Task: estimate the rev-vdW-DF2 result for the (001) surface plane of tetragonal CuAu in I4$_1$/amd, tetragonal (12.0 Å slab) (remark: doubtful: it includes the strain energy of another functional's geometry).
Answer: surface energy 1.41 J/m²

Q: What does DFT-r2SCAN give for the (100) surface of BaZrIr in P4/nmm (9.3 Å film)?
A: The surface energy is 1.00 J/m².

Q: What does rev-vdW-DF2 give for the (100) surface plane of tetragonal SnAg$_2$Y$_2$ in P4/mbm, tetragonal (15.2 Å slab) (remark: doubtful: it includes the strain energy of another functional's geometry)?
A: The surface energy is 1.19 J/m².

Q: What does DFT (LDA) give for the (110) surface plane of cubic plutonium monobismuthide in Fm$\bar{3}$m, cubic (8.9 Å slab) (remark: not the ground state; doubtful: it includes the strain energy of another functional's geometry)?
A: The surface energy is 1.13 J/m².

Q: What does DFT-PBEsol give for the (11$\bar{2}$0) surface plane of rhombohedral Al$_4$PtCo$_2$Ru in R$\bar{3}$m, rhombohedral (4.1 Å slab)?
A: The surface energy is 2.26 J/m².

Task: estimate the MEAM (force field) result for the (001) surface plane of monoclinic CuNi in C2/m, monoclinic (3.8 Å slab).
Answer: surface energy 1.41 J/m²

Task: estimate the sX-LDA result for the (100) surface of Al3As2Sb in Pmn21 (12.4 Å film) (remark: doubtful: it includes the strain energy of another functional's geometry).
Answer: surface energy 0.83 J/m²

Q: What does DFT-HSE06 give for the (010) surface of TiPt2 in Immm (11.3 Å film) (remark: doubtful: it includes the strain energy of another functional's geometry)?
A: The surface energy is 2.73 J/m².

Q: What does DFT-HSE06 give for the (11$\bar{2}$0) surface plane of hexagonal Cd$_2$Th in P6/mmm, hexagonal (10.0 Å slab) (remark: doubtful: it includes the strain energy of another functional's geometry)?
A: The surface energy is 0.97 J/m².

Q: What does BEEF-vdW give for the (10$\bar{1}$1) surface plane of rhombohedral Zn$_2$Pt$_3$ in R$\bar{3}$m, rhombohedral (9.7 Å slab) (remark: doubtful: it includes the strain energy of another functional's geometry)?
A: The surface energy is 1.51 J/m².

Task: estimate the DFT-HSE06 result for the (001) surface plane of monoclinic In$_3$Pd$_2$Ca$_2$ in C2/m, monoclinic (13.6 Å slab) (remark: doubtful: it includes the strain energy of another functional's geometry).
Answer: surface energy 1.09 J/m²

Q: What does WC give for the (100) surface plane of tetragonal Ga$_3$V in I4/mmm, tetragonal (7.4 Å slab) (remark: doubtful: it includes the strain energy of another functional's geometry)?
A: The surface energy is 1.61 J/m².